Calculated properties

Calculations on the N_O substitution in the Ti3AlC(001)/amorphous HfO2/Ti3AlC(001) sandwich (1.6 Å from the electrode's outer plane at interface 1, at a site bonded to 1 Al + 2 Hf, 7.2×10¹³ per cm²) with HSE06 (remark: one site in one model; run without spin; only its sign was checked against measurements) yield a change in electron barrier height, ΔΦB,n (positive = higher EWF) of 0.11 eV.
With HSE06, we obtain for interstitial boron in a stack of amorphous Al2O3 sandwiched between Mo(110) electrodes (1.6 Å from the electrode's outer plane at interface 1, 8.9×10¹³ per cm²) (remark: one site in one model; includes a wider rearrangement of the stack; another form of the defect shifts it differently; only its sign was checked against measurements) a change in electron barrier height, ΔΦB,n (positive = higher EWF) of -0.15 eV.
Calculations on Al on Ti's site in a stack of amorphous HfO2 and amorphous SiO2 between TiN(001) electrodes with 1.7 more O per nm² (in the electrode's outer plane at interface 1 (with the amorphous HfO2), at a site bonded to 5 N + 1 O, 8.6×10¹³ per cm²) with PBEsol (remark: one site in one model; only its sign was checked against measurements) yield a change in electron barrier height, ΔΦB,n (positive = higher EWF) of -0.04 eV.
With LAK, we obtain for O on N's site in a stack of monoclinic HfO2(010) between TiN(001) electrodes with 7.5 more O per nm² (in the electrode's outer plane at interface 1, at a site bonded to 5 Ti, 9.4×10¹³ per cm²) (remark: one site in one model; only its sign was checked against measurements) a change in electron barrier height, ΔΦB,n (positive = higher EWF) of 0.00 eV.
With r2SCAN, we obtain for an O vacancy in a stack of amorphous HfO2 between TaN(001) electrodes (3.8 Å from the electrode's outer plane at interface 1, in the amorphous HfO2, at a site bonded to 3 Hf, 8.0×10¹³ per cm²) (remark: one site in one model; only its sign was checked against measurements) a change in electron barrier height, ΔΦB,n (positive = higher EWF) of -0.02 eV.
With PBEsol, we obtain for Cl substituting for O in a stack of amorphous SiO2 sandwiched between Mo(110) electrodes, with 1.8 nm⁻² of excess O (2.0 Å from the electrode's outer plane at interface 1, at a site bonded to 2 Mo + 1 Si, 8.9×10¹³ per cm²) (remark: one site in one model; the defect moves or rebonds away from this site; includes another atom's leaving its site; includes a wider rearrangement of the stack; only its sign was checked against measurements) a change in electron barrier height, ΔΦB,n (positive = higher EWF) of 0.08 eV.
Calculations on interstitial H in a stack of amorphous Al2O3 between Ru(0001) electrodes (3.1 Å inside the electrode from interface 1, 10.5×10¹³ per cm²) with PBEsol (remark: one site in one model; only its sign was checked against measurements) yield a change in electron barrier height, ΔΦB,n (positive = higher EWF) of 0.01 eV.
Calculations on O on N's site in a stack of orthorhombic Hf0.5Zr0.5O2 between TiN(111) electrodes with 5.6 more O per nm² (3.5 Å inside the electrode from interface 1, at a site bonded to 6 Ti, 6.3×10¹³ per cm²) with PBEsol (remark: one site in one model; the oxide holds a little charge at the Fermi level; only its sign was checked against measurements) yield a change in electron barrier height, ΔΦB,n (positive = higher EWF) of -0.01 eV.
Calculations on C substituting for O in a stack of amorphous Al2O3 sandwiched between W(110) electrodes, with 6.2 nm⁻² of excess O (1.2 Å from the electrode's outer plane at interface 1, at a site bonded to 1 Al + 3 W, 8.8×10¹³ per cm²) with r2SCAN (remark: one site in one model; only its sign was checked against measurements) yield a change in electron barrier height, ΔΦB,n (positive = higher EWF) of 0.21 eV.
Calculations on interstitial H in the stack Ru(0001)/amorphous SiO2/Ru(0001), with 1.1 additional O/nm² (1.1 Å from the electrode's outer plane at interface 1, 10.5×10¹³ per cm²) with r2SCAN (remark: one site in one model; only its sign was checked against measurements) yield a change in electron barrier height, ΔΦB,n (positive = higher EWF) of 0.01 eV.
Calculations on Ta_Al in the TaN(001)/a-Al2O3/TaN(001) stack with 4.8 excess O per nm² (2.4 Å from the electrode's outer plane at interface 1, at a site bonded to 4 O, 8.0×10¹³ per cm²) with HSE06 (remark: one site in one model; includes a wider rearrangement of the stack; only its sign was checked against measurements) yield a change in electron barrier height, ΔΦB,n (positive = higher EWF) of 0.04 eV.
With LAK, we obtain for a Ru vacancy in a stack of amorphous HfO2 between Ru(0001) electrodes (4.2 Å inside the electrode from interface 1, at a site bonded to 12 Ru, 10.5×10¹³ per cm²) (remark: one site in one model; only its sign was checked against measurements) a change in electron barrier height, ΔΦB,n (positive = higher EWF) of -0.03 eV.
Calculations on an O vacancy in a stack of amorphous ZrO2 between Pt(111) electrodes (2.1 Å from the electrode's outer plane at interface 2, at a site bonded to 1 Pt + 3 Zr, 9.9×10¹³ per cm²) with PBEsol (remark: one site in one model; includes a wider rearrangement of the stack; only its sign was checked against measurements) yield a change in electron barrier height, ΔΦB,n (positive = higher EWF) of -0.14 eV.
With r2SCAN, we obtain for N at O's lattice site in an m-HfO2(010) stack between W(110) electrodes (1.5 Å from the electrode's outer plane at interface 1, at a site bonded to 1 Hf + 2 W, 9.4×10¹³ per cm²) (remark: one site in one model; the defect moves or rebonds away from this site; includes a wider rearrangement of the stack; only its sign was checked against measurements) a change in electron barrier height, ΔΦB,n (positive = higher EWF) of 0.06 eV.
With PBEsol, we obtain for La on Hf's site in a stack of amorphous HfO2 between Pt(111) electrodes (2.6 Å from the electrode's outer plane at interface 1, at a site bonded to 6 O, 9.9×10¹³ per cm²) (remark: one site in one model; includes another atom's leaving its site; includes a wider rearrangement of the stack; another form of the defect shifts it differently; only its sign was checked against measurements) a change in electron barrier height, ΔΦB,n (positive = higher EWF) of -0.02 eV.
With LAK, we obtain for Al_N in the TiN(001)/a-SiO2/TiN(001) stack with 1.7 excess O per nm² (2.0 Å from the electrode's outer plane at interface 1, at a site bonded to 5 Ti, 8.6×10¹³ per cm²) (remark: one site in one model; the defect moves or rebonds away from this site; only its sign was checked against measurements) a change in electron barrier height, ΔΦB,n (positive = higher EWF) of -0.31 eV.